La3Cu2O6 (space group I4/mmm)
functional: r2SCAN meta-GGA
calculated band gap: 0.00 eV

AgZnAuSiTe4 (space group I-4), temperature: 300, bands: hse06, carriers: electrons, doping: 19
functional: AMSET without the carriers' screening of phonons (r²SCAN's bands fitted to HSE06's, with spin-orbit coupling)
mobility of electrons at 300 K by AMSET: 822 cm²/(V s)
mobility of electrons at 300 K by AMSET along the second-best axis: 753 cm²/(V s)
share of polar phonons in the pure crystal's scattering of electrons at 300 K: 95 %
rate at which polar phonons scatter electrons in the pure crystal at 300 K: 17.5 per ps
mobility with 10¹⁹ electrons per cm³ at 300 K by AMSET: 369 cm²/(V s)
conductivity with 10¹⁹ electrons per cm³ at 300 K by AMSET: 591 S/cm

CuMo2O7 (space group C2)
functional: HSE06 hybrid DFT
calculated least direct gap: 2.78 eV

Li5Lu3HfPt12Be51 (space group Pmm2)
functional: r2SCAN meta-GGA
formation energy: -0.48 eV/atom

Ti4C3O (space group Pm-3m)
functional: r2SCAN meta-GGA
density: 5.08 g/cm³
energy above competing phases: 33 meV/atom
cohesive energy: 7.01 eV/atom
states at Fermi level: 0.32 per eV per atom

NH4Na2Tl3Be2InAlF14 (space group P1)
functional: HSE06 hybrid DFT
calculated band gap: 4.88 eV

Rb3MgTiBr9 (space group P3m1)
functional: r²SCAN with independent particles and HSE06's gap
spread of the onset of absorption between polarisations: 0.10 eV
electronic permittivity by independent particles: 3.69
limiting solar efficiency of a film 500 nm thick: 14.7 %
absorption coefficient at 589 nm: 0.00 per μm

Ge3SiS8 (space group P-4m2), temperature: 300
functional: r²SCAN+rVV10
lattice thermal conductivity in its best direction at 300 K by the Boltzmann equation in r2SCAN: 37.98 W/(m K)
mean lattice thermal conductivity with one isotope of each element at 300 K by the Boltzmann equation in r2SCAN: 26.87 W/(m K)
share of the heat-carrying phonons' scattering that is by four-phonon collisions at 300 K by the Boltzmann equation in r2SCAN: 8.0 %
free path beyond which half of the heat is carried at 300 K by the Boltzmann equation in r2SCAN: 48.6 nm
lattice thermal conductivity along a at 300 K by the Boltzmann equation in r2SCAN: 37.98 W/(m K)
lattice thermal conductivity along b at 300 K by the Boltzmann equation in r2SCAN: 37.98 W/(m K)